Computed values

gaseous ZrCl2(OMe)2⁺, doublet, cation of: dichlorodimethoxozirconium | ωB97X-D3(BJ) | O-Zr-O bond angle: 104 °